| Formula | Symmetry | System | Functional | Remark | Result |
|---|---|---|---|---|---|
| MoOCl4* → MoCl4* + O* on the Si-terminated tetragonal MoSi2(112) surface | - | - | harmonic transition-state theory on rev-vdW-DF2 | this method missed its lab check on barriers; the surface itself rearranges; an earlier saddle may be higher; it probably has a faster way to split; only an estimate, as no saddle converged; further bonds break past the saddle | log10 of the forward rate coefficient in s⁻¹ at 200 °C 9.7; log10 of the forward rate coefficient in s⁻¹ at 300 °C 10.2; log10 of the forward rate coefficient in s⁻¹ at 400 °C 10.5; log10 of the reverse reaction rate per site in s⁻¹ at unit coverages and 300 °C 7.1; log10 of the reaction probability per incident gas molecule at 300 °C 0.0 |
| BaCuN | C2/c, No. 15 | r²SCAN geometry, b < c < a setting | PBEsol + Boltzmann transport with a constant mean free path | the same calculation in r2SCAN missed its lab check; its Fermi surface is small, so slight doping could change this greatly; it has a gap, or nearly one, in some functional, so may be no metal; so anisotropic that a polycrystal's value can lie far from the mean | apparent carrier concentration from the magnitude of the mean Hall coefficient at 295 K 0.153 ×10²² cm⁻³; carrier Hall mobility normalised to a mean free path of 1 nm at 295 K 0.636 cm²/(V s) |
| the reaction CH3NH* → CH3N* + H* on Al/Co-terminated CoAl(110) | - | - | optB88-vdW//rev-vdW-DF2 | the same calculation in rev-vdW-DF2 missed its lab check | barrier height from the adsorbed reactant to the transition state 0.48 eV |
| GaN(10-10) slab with a single H adsorbed on every top-layer N and a single NH2 on every top-layer Ga | - | band of the antisymmetric N-H stretch of weakly hydrogen-bonded NH2 bonded to Ga (6 modes per cell), cell area 1.0 nm² | rev-vdW-DF2 | not checked against measurements | out-of-plane IR intensity per cell 0.2 km/mol |